DFT results

AgGa₂Sc₂ (space group P4/mbm)
functional: r2SCAN
calculated bandgap: 0.0 eV